Calculated properties

Q: What does r2SCAN give for an arsenic–selenium defect pair (As_Ga–Se_As) in GaAs (gallium monoarsenide) (lowest-energy configuration for each charge state)?
A: The relaxation volume at charge +1, Fermi level at the top of the valence band is 12.4 Å³, the relaxation volume (charge state +1, electron reservoir at the CBM) is 30.1 Å³, the biaxial strain coefficient of the formation energy ((001) plane, tensile strain positive) in charge state +1, Fermi energy at the valence-band maximum is -64 meV/%, the strain sensitivity of the defect formation energy under [110] uniaxial tensile stress, signed minimum over orientations (q = +1, Fermi level at VBM) is -77 meV/% and the max. dE_f/dε over orientations (uniaxial stress ∥ [110], tensile ε > 0, q = +1, EF = E_VBM) is 14 meV/%.

Q: What does HSE06 give for a beryllium–phosphorus defect pair (Be_Si–P_C) in 4H-carborundum (lowest-energy configuration for each charge state) (remark: the spin is unsure; not checked against measurements)?
A: The relaxation volume at charge +1, Fermi level at the top of the valence band is 6.4 Å³, the relaxation volume (charge state +1, electron reservoir at the CBM) is 6.8 Å³, the biaxial strain coefficient of the formation energy ((001) plane, tensile strain positive) in charge state +1, Fermi energy at the valence-band maximum is -131 meV/%, the strain sensitivity of the defect formation energy under [100] uniaxial tensile stress, signed minimum over orientations (q = +1, Fermi level at VBM) is -151 meV/% and the max. dE_f/dε over orientations (uniaxial stress ∥ [100], tensile ε > 0, q = +1, EF = E_VBM) is -2 meV/%.

Q: What does DD-r2SCAN give for a tantalum interstitial (Taᵢ) in baddeleyite-type hafnium(IV) oxide (lowest-energy configuration for each charge state) (remark: not checked against measurements)?
A: The relaxation volume at charge +1, Fermi level at the top of the valence band is 14.2 Å³, the relaxation volume (charge state +1, electron reservoir at the CBM) is 15.5 Å³, the biaxial strain coefficient of the formation energy ((001) plane, tensile strain positive) in charge state +1, Fermi energy at the valence-band maximum is -196 meV/% and the linear coefficient of E_f(ε) for uniaxial stress in the [100] direction, ε > 0 in tension, charge state +1, εF at the VBM is -56 meV/%.

Task: estimate the HSE06 result for a gallium–oxygen defect pair (Ga_Al–Oᵢ) in α-aluminum(III) oxide in R-3c, no. 167 (lowest-energy configuration for each charge state) (remark: not checked against measurements).
Answer: relaxation volume at charge -2, Fermi level at the top of the valence band 13.9 Å³, relaxation volume (charge state -2, electron reservoir at the CBM) -2.6 Å³, biaxial strain coefficient of the formation energy ((001) plane, tensile strain positive) in charge state -2, Fermi energy at the valence-band maximum -590 meV/%, strain sensitivity of the defect formation energy under [100] uniaxial tensile stress, signed minimum over orientations (q = -2, Fermi level at VBM) -222 meV/% and max. dE_f/dε over orientations (uniaxial stress ∥ [100], tensile ε > 0, q = -2, EF = E_VBM) -191 meV/%

Task: estimate the HSE06 result for a sulfur–sulfur defect pair (S_C–S_C) in diamond (carbon) (lowest-energy configuration for each charge state).
Answer: relaxation volume at charge +1, Fermi level at the top of the valence band 15.2 Å³, relaxation volume (charge state +1, electron reservoir at the CBM) 16.0 Å³, min. slope of formation energy vs. (001) biaxial tensile strain across orientational variants of the defect, q = +1, EF = VBM -956 meV/%, (dE_f/dε_∥)_max over orientations, (001) biaxial strain, tension positive, q = +1, EF = E_VBM -698 meV/%, strain sensitivity of the defect formation energy under [110] uniaxial tensile stress, signed minimum over orientations (q = +1, Fermi level at VBM) -673 meV/% and max. dE_f/dε over orientations (uniaxial stress ∥ [110], tensile ε > 0, q = +1, EF = E_VBM) -274 meV/%

Task: estimate the HSE06 result for a fluorine–vacancy defect pair (F_O–Vac_O) in monoclinic zirconium(IV) oxide (at the energy minimum of the migration path) (remark: a rival form or path lies close; not checked against measurements).
Answer: relaxation volume at charge +1, Fermi level at the top of the valence band -0.4 Å³ and relaxation volume (charge state +1, electron reservoir at the CBM) -1.0 Å³

Task: estimate the r2SCAN result for a manganese–sulfur defect pair (Mn_Ga–S_N) in GaN (gallium mononitride) (lowest-energy configuration for each charge state) (remark: not checked against measurements).
Answer: relaxation volume ΔV_rel of the 0 charge state 15.2 Å³, formation energy sensitivity to equibiaxial tensile strain in the (001) plane for the defect with charge 0, ∂E_form/∂ε -270 meV/%, strain derivative of the defect formation energy for uniaxial stress along [100] (tensile strain positive), charge state 0, minimum over defect orientations -105 meV/% and strain derivative of the defect formation energy for uniaxial stress along [100] (tensile strain positive), charge state 0, maximum over defect orientations -85 meV/%

Q: What does r2SCAN give for F trapped at a vacancy of Ti in Ti2AlC in P63/mmc (F next to 3 Ti, one Al atom moved from its own site to a site of Ti) (remark: rough, from a coarse k-mesh)?
A: The V_rel is -2.2 Å³.

Task: estimate the DD-r2SCAN result for a sulfur–zinc defect pair (S_Si–Zn_Si) in Si (elemental silicon) (lowest-energy configuration for each charge state).
Answer: relaxation volume at charge +1, Fermi level at the top of the valence band 1.3 Å³, relaxation volume (charge state +1, electron reservoir at the CBM) -1.5 Å³, min. slope of formation energy vs. (001) biaxial tensile strain across orientational variants of the defect, q = +1, EF = VBM -45 meV/%, (dE_f/dε_∥)_max over orientations, (001) biaxial strain, tension positive, q = +1, EF = E_VBM 8 meV/%, strain sensitivity of the defect formation energy under [110] uniaxial tensile stress, signed minimum over orientations (q = +1, Fermi level at VBM) -34 meV/% and max. dE_f/dε over orientations (uniaxial stress ∥ [110], tensile ε > 0, q = +1, EF = E_VBM) 31 meV/%

Q: What does r2SCAN give for a titanium–zinc defect pair (Ti_Al–Zn_Al) in AlN (aluminium nitride) (lowest-energy configuration for each charge state) (remark: not checked against measurements)?
A: The relaxation volume at charge -1, Fermi level at the top of the valence band is 8.4 Å³, the relaxation volume (charge state -1, electron reservoir at the CBM) is 1.6 Å³, the biaxial strain coefficient of the formation energy ((001) plane, tensile strain positive) in charge state -1, Fermi energy at the valence-band maximum is -328 meV/%, the strain sensitivity of the defect formation energy under [100] uniaxial tensile stress, signed minimum over orientations (q = -1, Fermi level at VBM) is -120 meV/% and the max. dE_f/dε over orientations (uniaxial stress ∥ [100], tensile ε > 0, q = -1, EF = E_VBM) is -112 meV/%.

Q: What does r2SCAN give for Cu on Cd's site in zinc-blende CdTe in F-43m (in its lowest form at each charge) (remark: not checked against measurements)?
A: The relaxation volume at charge -1, Fermi level at the top of the valence band is -24.9 Å³, the relaxation volume (charge state -1, electron reservoir at the CBM) is -37.6 Å³, the biaxial strain coefficient of the formation energy ((001) plane, tensile strain positive) in charge state -1, Fermi energy at the valence-band maximum is 41 meV/% and the linear coefficient of E_f(ε) for uniaxial stress in the [110] direction, ε > 0 in tension, charge state -1, εF at the VBM is 21 meV/%.

Task: estimate the r2SCAN result for a gallium–sodium defect pair (Ga_Si–Naᵢ) in alpha-quartz silicon(IV) oxide in P3₂21, no. 154 (lowest-energy configuration for each charge state) (remark: not checked against measurements).
Answer: relaxation volume ΔV_rel of the 0 charge state 25.9 Å³, formation energy sensitivity to equibiaxial tensile strain in the (001) plane for the defect with charge 0, ∂E_form/∂ε -139 meV/%, strain derivative of the defect formation energy for uniaxial stress along [100] (tensile strain positive), charge state 0, minimum over defect orientations -90 meV/% and strain derivative of the defect formation energy for uniaxial stress along [100] (tensile strain positive), charge state 0, maximum over defect orientations -38 meV/%

Task: estimate the r2SCAN result for iodine diffusing interstitially in Mo (molybdenum) in Im-3m, no. 229 (highest saddle point for 3D diffusion, I coordinated by 8 Mo, host Mo displaced from lattice sites) (remark: rough, from a coarse k-mesh).
Answer: V_rel 32.3 Å³

Q: What does r2SCAN give for a silicon–vacancy defect pair (Si_Al–Vac_Al) in AlAs (aluminium arsenide) (lowest-energy configuration for each charge state) (remark: the spin is unsure; not checked against measurements)?
A: The relaxation volume ΔV_rel of the 0 charge state is -12.5 Å³, the minimum dE_f/dε over defect orientations for biaxial tensile strain in the (001) plane, charge state 0 is 25 meV/%, the max. slope of formation energy vs. (001) biaxial tensile strain across orientational variants of the defect, charge 0 is 81 meV/%, the strain derivative of the defect formation energy for uniaxial stress along [110] (tensile strain positive), charge state 0, minimum over defect orientations is -17 meV/% and the strain derivative of the defect formation energy for uniaxial stress along [110] (tensile strain positive), charge state 0, maximum over defect orientations is 50 meV/%.

Task: estimate the HSE06 result for a scandium atom occupying a silicon lattice site (Sc_Si) in sinoite (disilicon dinitride oxide) (lowest-energy configuration for each charge state) (remark: not checked against measurements).
Answer: relaxation volume ΔV_rel of the 0 charge state 12.4 Å³

Task: estimate the r2SCAN result for As on Ge's site next to As on Ge's site in rutile GeO2 in P42/mnm (in its lowest form at each charge) (remark: the pair may not be bound; not checked against measurements).
Answer: relaxation volume at charge +2, Fermi level at the top of the valence band -0.4 Å³, relaxation volume (charge state +2, electron reservoir at the CBM) 16.1 Å³, biaxial strain coefficient of the formation energy ((001) plane, tensile strain positive) in charge state +2, Fermi energy at the valence-band maximum -19 meV/% and linear coefficient of E_f(ε) for uniaxial stress in the [100] direction, ε > 0 in tension, charge state +2, εF at the VBM -5 meV/%

Task: estimate the r2SCAN result for an oxygen–vacancy defect pair (Oᵢ–Vac_Al) in Os₂Al₃ in I4/mmm, no. 139 (Al(2a) vacancy) (remark: only metastable, as the same atoms are lower as a pair).
Answer: relaxation volume in a 245-site supercell 1.2 Å³, minimum interatomic distance between the defect atom and Al 1.82 Å, distance from the O defect atom to the center of the vacant site 1.60 Å and Bader charge of the O defect atom -1.27 e

Task: estimate the DD-r2SCAN result for a gallium–phosphorus defect pair (Ga_Ge–P_Ge) in Ge (germanium) (lowest-energy configuration for each charge state).
Answer: relaxation volume ΔV_rel of the 0 charge state -4.3 Å³, formation energy sensitivity to equibiaxial tensile strain in the (001) plane for the defect with charge 0, ∂E_form/∂ε 26 meV/% and ∂E_form/∂ε for [110] uniaxial loading with free lateral relaxation, tensile strain positive, charge 0 13 meV/%

Q: What does HSE06 give for C on P's site next to Si on In's site in zinc-blende InP in F-43m (in its lowest form at each charge)?
A: The relaxation volume ΔV_rel of the 0 charge state is -42.8 Å³, the formation energy sensitivity to equibiaxial tensile strain in the (001) plane for the defect with charge 0, ∂E_form/∂ε is 172 meV/%, the strain derivative of the defect formation energy for uniaxial stress along [110] (tensile strain positive), charge state 0, minimum over defect orientations is 75 meV/% and the strain derivative of the defect formation energy for uniaxial stress along [110] (tensile strain positive), charge state 0, maximum over defect orientations is 95 meV/%.

Q: What does DD-r2SCAN give for a germanium–nitrogen defect pair (Ge_Y–N_O) in bixbyite yttrium sesquioxide (lowest-energy configuration for each charge state) (remark: not checked against measurements)?
A: The relaxation volume ΔV_rel of the 0 charge state is -9.6 Å³, the minimum dE_f/dε over defect orientations for biaxial tensile strain in the (001) plane, charge state 0 is 57 meV/%, the max. slope of formation energy vs. (001) biaxial tensile strain across orientational variants of the defect, charge 0 is 115 meV/%, the strain derivative of the defect formation energy for uniaxial stress along [110] (tensile strain positive), charge state 0, minimum over defect orientations is -4 meV/% and the strain derivative of the defect formation energy for uniaxial stress along [110] (tensile strain positive), charge state 0, maximum over defect orientations is 50 meV/%.

Q: What does r2SCAN give for a phosphorus–vacancy defect pair (P_Te–Vac_Zn) in ZnTe (zinc telluride) (lowest-energy configuration for each charge state) (remark: the pair may not be bound; not checked against measurements)?
A: The relaxation volume at charge -2, Fermi level at the top of the valence band is -26.9 Å³, the relaxation volume (charge state -2, electron reservoir at the CBM) is -59.2 Å³, the biaxial strain coefficient of the formation energy ((001) plane, tensile strain positive) in charge state -2, Fermi energy at the valence-band maximum is 76 meV/% and the linear coefficient of E_f(ε) for uniaxial stress in the [110] direction, ε > 0 in tension, charge state -2, εF at the VBM is 38 meV/%.

Q: What does DD-r2SCAN give for a zinc–lithium defect pair (Zn_Ga–Liᵢ) in monoclinic gallium sesquioxide (lowest-energy configuration for each charge state) (remark: not checked against measurements)?
A: The relaxation volume at charge +1, Fermi level at the top of the valence band is 9.1 Å³ and the relaxation volume (charge state +1, electron reservoir at the CBM) is 16.2 Å³.

Q: What does HSE06 give for N on O's site next to Sr on Hf's site in HfZrO4 in Pc (an ordered alloy, in its lowest form at each charge) (remark: not checked against measurements)?
A: The relaxation volume ΔV_rel of the 0 charge state is 16.6 Å³.

Q: What does HSE06 give for a nitrogen–sodium defect pair (N_O–Na_Mg) in MgO (magnesium monoxide) (lowest-energy configuration for each charge state) (remark: not checked against measurements)?
A: The relaxation volume ΔV_rel of the 0 charge state is 8.3 Å³.

Task: estimate the r2SCAN result for a carbon–carbon defect pair (C_N–C_N) in BN (boron nitride) in F-43m, no. 216 (lowest-energy configuration for each charge state) (remark: not checked against measurements).
Answer: relaxation volume at charge +1, Fermi level at the top of the valence band 4.1 Å³, relaxation volume (charge state +1, electron reservoir at the CBM) 4.6 Å³, min. slope of formation energy vs. (001) biaxial tensile strain across orientational variants of the defect, q = +1, EF = VBM -193 meV/%, (dE_f/dε_∥)_max over orientations, (001) biaxial strain, tension positive, q = +1, EF = E_VBM -84 meV/%, strain sensitivity of the defect formation energy under [110] uniaxial tensile stress, signed minimum over orientations (q = +1, Fermi level at VBM) -128 meV/% and max. dE_f/dε over orientations (uniaxial stress ∥ [110], tensile ε > 0, q = +1, EF = E_VBM) 43 meV/%

Task: estimate the RPBE result for a molybdenum-vacancy complex (Mo_W–Vac_W) in W (wolfram) (at the energy minimum of the migration path) (remark: a rival form or path lies close; the same calculation in PBEsol missed its lab check).
Answer: V_rel -5.7 Å³

Q: What does DD-r2SCAN give for a fluorine–yttrium defect pair (F_O–Y_Hf) in hafnon (hafnium(IV) silicate) (lowest-energy configuration for each charge state) (remark: not checked against measurements)?
A: The relaxation volume ΔV_rel of the 0 charge state is 8.5 Å³, the formation energy sensitivity to equibiaxial tensile strain in the (001) plane for the defect with charge 0, ∂E_form/∂ε is -166 meV/%, the strain derivative of the defect formation energy for uniaxial stress along [100] (tensile strain positive), charge state 0, minimum over defect orientations is -94 meV/% and the strain derivative of the defect formation energy for uniaxial stress along [100] (tensile strain positive), charge state 0, maximum over defect orientations is -63 meV/%.

Task: estimate the HSE06 result for a zirconium–vacancy defect pair (Zr_B–Vac_B) in c-boron monoarsenide (at the energy minimum of the migration path) (remark: a rival form or path lies close; not checked against measurements).
Answer: relaxation volume at charge -2, Fermi level at the top of the valence band 16.7 Å³ and relaxation volume (charge state -2, electron reservoir at the CBM) 18.9 Å³

Task: estimate the HSE06 result for a magnesium–magnesium defect pair (Mg_Si–Mg_Si) in β-trisilicon tetranitride (lowest-energy configuration for each charge state) (remark: the pair may not be bound; not checked against measurements).
Answer: relaxation volume at charge -3, Fermi level at the top of the valence band 20.2 Å³ and relaxation volume (charge state -3, electron reservoir at the CBM) 13.5 Å³

Task: estimate the r2SCAN result for one excess Cl atom in PtAl₂ (platinum dialuminide) in Fm-3m, no. 225 (kick-out configuration on an Pt site).
Answer: relaxation volume in a 192-site supercell 19.1 Å³, minimum interatomic distance between the defect atom and Al 2.59 Å and Bader charge of the Cl defect atom -1.08 e

Task: estimate the HSE06 result for a magnesium–vacancy defect pair (Mg_In–Vac_In) in bixbyite diindium trioxide in Ia-3, no. 206 (lowest-energy configuration for each charge state) (remark: not checked against measurements).
Answer: relaxation volume ΔV_rel of the 0 charge state 0.8 Å³

Q: What does r2SCAN give for the bound F–vacancy pair, with the vacancy on the O site, in RuO₂ (ruthenia) in P4₂/mnm, no. 136 (3 Ru and 1 O around the fluorine atom) (remark: run without spin, though r2SCAN would give the crystal moments; rough, from a coarse k-mesh)?
A: The V_rel is 2.3 Å³.